Simulation summary

At the DD-PBE0 on HSE06 geometries level, strontium on the aluminum site in AlN (aluminium nitride) (charge +2, spin 3/2, about Cs symmetry, nucleus: Al with 4 N at 1.87 to 1.92 Å, 1.92 Å from the atom with the most spin) (remark: the ground state is unsure; the isotropic part lacks core polarization) shows an isotropic ²⁷Al HFCC of -8.77 MHz and a ²⁷Al dipolar hyperfine coupling b (A∥ = a_iso + 2b) of 0.30 MHz.

At the PBEsol on HSE06 geometries level, Ca on Al's site next to interstitial H in α-Al2O3 (space group R-3c) (charge -1, spin 1/2, about C1 symmetry, nucleus: Al with 6 O at 1.84 to 1.98 Å and 1 H at 1.91 Å, 1.91 Å from the atom with the most spin) (remark: this charge is never the stable one; the isotropic part lacks core polarization) shows an isotropic ²⁷Al HFCC of -16.9 MHz and a ²⁷Al dipolar hyperfine coupling b (A∥ = a_iso + 2b) of 3.45 MHz.